According to DFT-PBE, AlGa2In2As5 (R3m, rhombohedral) (uniaxial strain ε = +2% along [1-100]) has a calculated band gap of 0.0 eV. At the DFT-PBEsol level, InScN2 (R-3m, rhombohedral) (uniaxial strain ε = -0.8% along [0001]) shows an E_strained − E_unstrained of 0.810 meV atom⁻¹ and a uniaxial stress (tension positive) of -2.529 GPa.